Calculated properties

compound	case	method	remark	result
gaseous CrO2(OH)(OiPr)	name: hydroxo(isopropoxo)dioxochromium	B2GP-PLYP-D3(BJ)//ωB97X-D3(BJ)	not checked against measurements; the double hybrid and the other functionals disagree; spin-contaminated	IE_v 13.86 eV; adiabatic electron affinity (AEA) 1.26 eV; anion vertical electron detachment energy (VEDE) 1.82 eV
gaseous Ni(Me-amd)2	name: bis(N,N'-dimethylacetamidinato)nickel	PBE0-D3(BJ)//ωB97X-D3(BJ)	not checked against measurements	IE_v 6.39 eV; adiabatic ionisation potential (AIP) 6.16 eV; adiabatic electron affinity (AEA) 0.25 eV; anion vertical electron detachment energy (VEDE) 0.83 eV
gaseous PCl2(hmds)	name: (bis(trimethylsilyl)amino)dichlorophosphine	PBE0-D3(BJ)//ωB97X-D3(BJ)	not checked against measurements	IE_v 8.82 eV; adiabatic ionisation potential (AIP) 7.95 eV; adiabatic electron affinity (AEA) 1.17 eV; anion vertical electron detachment energy (VEDE) 3.38 eV
gaseous Sc(OH)(OiPr)2	name: hydroxodiisopropoxoscandium	ωB97M-V//ωB97X-D3(BJ)	not checked against measurements	IE_v 9.45 eV; adiabatic ionisation potential (AIP) 8.73 eV; adiabatic electron affinity (AEA) 0.20 eV; anion vertical electron detachment energy (VEDE) 0.50 eV